First-principles data

Compound & Symmetry & Case & Functional & Remark & Result \\
\hline
SrNi2Sb2 & No. 129 & neutral vacant Sr site, 30-atom supercell, referenced to the pure elements & DFT-LDA & doubtful: it includes the strain energy of another functional's geometry & ΔE_f 3.80 eV \\
Pt7Cu5(010) surface & No. 12 & 12.1-Å-thick slab & HSE06 hybrid DFT & doubtful: it includes the strain energy of another functional's geometry & E_surf 2.02 J m-2 \\
La2Mn2CGe2(010) surface & No. 12 & 4.1-Å-thick slab & HISS & - & net spin moment 1.16 μB/atom \\
CaCu3(11-20) surface & No. 166 & 8.2-Å-thick slab & PET-MAD-S 1.6 (machine-learned potential) & - & E_surf 1.22 J m-2 \\
Mn2IrN(11-20) surface & No. 187 & 6.6-Å-thick slab & DFT (PBEsol) & doubtful & D(E) averaged from about 0.2 eV below to about 0.2 eV above E_F 0.910 states/eV per atom; DOS spin polarization near E_F 1.90 %; maximum site-projected spin moment 2.371 μ_B \\
HfTiNi2Cu2Ga2 & P-4m2 & neutral Ti vacancy, 32-atom cell & r2SCAN meta-GGA & - & D(E) averaged from about 0.4 eV below to about 0.4 eV above E_F 0.465 states/eV per atom \\
Bi4V2O11 & No. 2 & neutral O self-interstitial, 34-atom supercell, referenced to the pure elements & r²SCAN+D3(BJ) & doubtful: it includes the strain energy of another functional's geometry & ΔE_f 0.59 eV \\
ordered NbNiGe0.5Si0.5 & No. 99 & Ta-on-Nb substitution (next to 4 Ge, 4 Nb, 4 Ni and 1 Si), 1 in every 8 substituted & DFT (PBEsol) & - & D(E) averaged from about 0.4 eV below to about 0.4 eV above E_F 0.695 states/eV per atom \\